PtEu (P6₃/mmc)
functional: PBEsol
remark: without LO-TO splitting
ω_max(Γ): 154 cm-1

BiZnBaH (P3m1)
functional: r²SCAN
average volume per atom: 24.8 Å^3/atom

Fe₆C₃N₂ (R3̄m)
functional: r²SCAN
a-axis length: 3.164 angstrom
lattice parameter c: 34.47 angstrom
density: 6.655 g/cc
⟨d_NN⟩: 1.828 angstrom
shortest C–X distance (X in the first shell): 1.828 angstrom
distance from carbon to the furthest atom in its first coordination sphere: 1.999 angstrom

CH₄As₂Te (P2₁/c)
functional: r²SCAN-L
reciprocal of the direction-averaged inverse hole effective mass: 5.556 m0

NbTiGe₂Si₂ (C2)
functional: LDA
electronic density of states near the Fermi level (within about 0.2 eV): 0.301 states/eV per atom

HfSn₂S₄Se₂ (C2/m)
functional: PET-OMAD-S (machine-learned potential)
remark: doubtful: it includes the strain energy of another functional's geometry
formation enthalpy: -0.72 eV atom⁻¹

C₁₄H₁₀N₄S₄ (C2/m), under uniaxial strain of -1.2% in the [001] direction
functional: HSE06+D3(BJ)
calculated band-gap energy: 0.00 eV

K₃SbO₄ (P4̄3n), (001)-plane biaxial strain: -3%
functional: PBEsol
CBM effective mass: 0.49 m0

MoSiC₂ (P4̄m2)
functional: r²SCAN
electronic density of states near the Fermi level (within about 0.2 eV): 0.690 states/eV per atom
Fermi-surface average of v_F: 3.808 10⁵ m/s

tantalum carbide (P6̄2m), at the lattice parameters of TaN
functional: r²SCAN
electronic density of states near the Fermi level (within about 0.2 eV): 0.596 states/eV per atom

AlCd₂AgSe₄ (Pmm2)
functional: r²SCAN
density: 5.200 g/cc
⟨d_NN⟩: 2.484 angstrom

CuPtBa₂ (P2₁/m)
functional: HSE06
calculated band-gap energy: 0.00 eV

lead telluride (P6₃/mmc), under uniaxial strain of -1% in the [0001] direction
functional: PBEsol
R(589 nm): 63.08 %
optical constant n at 589 nm: 4.882
extinction coefficient at 589 nm: 4.278
optical constant n at 193 nm: 0.531
extinction coefficient at 193 nm: 1.933
experimental value: unstrained PbTe (Fm-3m): refractive index = 5.5 (infrared)

Al2Hf2O7 (C2/m)
functional: r²SCAN+rVV10
CBM effective mass: 0.57 m0

HfTi3CrC5 (R3m), -1.5% biaxial strain in the (0001) plane
functional: r²SCAN
a-axis length: 3.032 angstrom
lattice parameter c: 37.74 angstrom
density: 7.196 g/cc
⟨d_NN⟩: 2.139 angstrom
shortest Ti–X distance (X in the first shell): 2.152 angstrom
distance from titanium to the furthest atom in its first coordination sphere: 2.162 angstrom

Ag₂Pd₆B (Fm3̄m)
functional: PBEsol
formation enthalpy: -0.17 eV atom⁻¹